Computed values

Task: estimate the HSE06 hybrid DFT result for CaSn(AsO4)2 (space group C2/m).
Answer: computed lowest direct bandgap 4.42 eV, computed electronic band gap Eg with SOC included 4.32 eV and computed min. direct gap (incl. SOC) 4.42 eV

Task: estimate the HSE06 hybrid DFT result for BiSbS3 (space group Pnma).
Answer: computed lowest direct bandgap 1.79 eV, computed electronic band gap Eg with SOC included 1.37 eV and computed min. direct gap (incl. SOC) 1.41 eV

Task: estimate the HSE06 hybrid DFT result for KTl2UBr8 (space group P2/m).
Answer: computed lowest direct bandgap 1.54 eV

Task: estimate the HSE06 hybrid DFT result for plutonium bromide (PuBr3) (space group C2/m).
Answer: computed lowest direct bandgap 2.84 eV

Task: estimate the HSE06 hybrid DFT result for B-β CsSnI3.
Answer: computed lowest direct bandgap 0.71 eV, computed electronic band gap Eg with SOC included 0.46 eV and computed min. direct gap (incl. SOC) 0.46 eV

Q: What does HSE06 hybrid DFT give for cesium rubidium tungsten sulfide (CsRbWS4) (space group P2_1/m)?
A: The computed lowest direct bandgap is 3.02 eV, the computed electronic band gap Eg with SOC included is 2.99 eV and the computed min. direct gap (incl. SOC) is 3.01 eV.

Task: estimate the HSE06 hybrid DFT result for Y(SH)S (space group P21/m).
Answer: computed lowest direct bandgap 3.12 eV and computed electronic band gap Eg with SOC included 3.05 eV

Q: What does HSE06 hybrid DFT give for TlAsS2O8 (space group R-3)?
A: The computed lowest direct bandgap is 5.25 eV, the computed electronic band gap Eg with SOC included is 5.09 eV and the computed min. direct gap (incl. SOC) is 5.09 eV.